First-principles data

r2SCAN+rVV10 predicts that a freestanding Hf₀.₅Zr₀.₅O₂ membrane with (112) faces and 8 cation layers, derived from the tetragonal P42/nmc polymorph (indexed with a = 3.6 Å, b = 3.6 Å, c = 5.2 Å, Hf and Zr on alternating planes, each surface with 2 × (2 F in place of one O) per 37 Å²) (remark: the same calculation in HSE06 missed its lab check; the k-mesh can miss a band edge) has an ionisation energy (from the bulk band edge, mean of both faces) of 9.47 eV.
one-shot HSE06 on r2SCAN+rVV10 orbitals and geometries gives a substrate-free ZrO₂ film 2 cation layers thick, cut parallel to the (111) plane of the monoclinic P21/c crystal (pristine surface) (remark: not checked against measurements; the k-mesh can miss a band edge) an ionisation energy (mean of both faces) of 7.83 eV, an electron affinity (mean of both faces) of 2.25 eV and a computed band gap (counting any surface states) of 5.58 eV.